Sn₂Sb₂Se₅ (P3̄m1), neutral Se(Sb), 36-atom cell, μi = μi(pure element) by rVV10 -> formation energy E_f 1.3 eV
Cs₂ScAgF₆ (Fm3̄m), neutral Va(Ag), 40-atom cell, μi = μi(pure element) by MS0 (remark: doubtful: it includes the strain energy of another functional's geometry) -> formation energy E_f 1.2 eV